Computed values

## AlGaInN$_{3}$ (space group P2$_{1}$), (001) slab, 9.8 Å film
r2SCAN results
electron affinity: 4.30 eV

## Cs2HfCl6 (space group Fm-3m), (110) surface, 10.9 Å film
r2SCAN results
electron affinity: 2.96 eV

## PdF2-type MgF$_{2}$, (001) slab, 7.5 Å film
PBE0@PBE results
electron affinity: 2.03 eV

## Pb$_{3}$S$_{2}$Se (space group Imm2), (100) slab, 8.6 Å film
HSE06@PBE results
electron affinity: 3.43 eV

## HfO2, (001) film, about 8 Å thick, with Si for the outermost Hf
LDA results
electron affinity: 4.16 eV

## BiSbTe$_{2}$Se, 2D sheet
PBE+D3(BJ) results
remark: doubtful
electron affinity: 4.72 eV

## SnPbTe$_{2}$, (110)-oriented slab, about 10 Å thick ({100} on the underlying cubic axes), with Ge for the outermost Sn
PBE0@PBE results
electron affinity: 3.69 eV

## w-BN (space group P6$_{3}$mc), (11$\bar{2}$0) slab, 10.2 Å film
LDA results
electron affinity: 3.11 eV
measured: BN (cubic, F-43m): electron affinity -0.3 eV